## amorphous Ga-Zn-O with Ga:Zn = 1:1, Zn atom (bonded to 4 O; 3.70 Å from the defect) at interstitial H (charge -1; as H on metal; nearest metals Zn at 1.6 Å, Zn at 2.0 Å, Zn at 3.2 Å, Ga at 3.2 Å and Zn at 3.5 Å)
r2SCAN results
remark: not checked against measurements; a learned potential made the glass; usually not the lowest form at this charge; without the cell's charged background, about 0.2 eV higher per unit of positive charge; with the core hole its sign may differ
Zn 1s XPS binding energy shift (initial-state approximation) referenced to the mean of all Zn sites in the defect-free film: -0.29 eV
ΔE<sub>B</sub>(Zn 1s, initial state) with respect to the same site in the defect-free cell: 0.01 eV

## amorphous In-Ga-O with In:Ga = 2:1, In atom (bonded to 6 O; 3.85 Å from the defect) at an O vacancy (charge +2; the missing O was bonded to 4 In; nearest metals In at 2.3 Å, In at 2.4 Å, In at 2.5 Å, In at 2.8 Å and In at 3.0 Å)
r2SCAN results
remark: such values missed their lab check, which had only other elements; a learned potential made the glass; the sign means little, as η is near 1
¹¹⁵In nuclear quadrupole coupling constant (C_Q): -260 MHz
asymmetry parameter η of the electric field gradient tensor: 0.94